hexagonal Cr₃Sr₅O₁₂F (space group #173) by r²SCAN+U → V/N 15.2 Å3/atom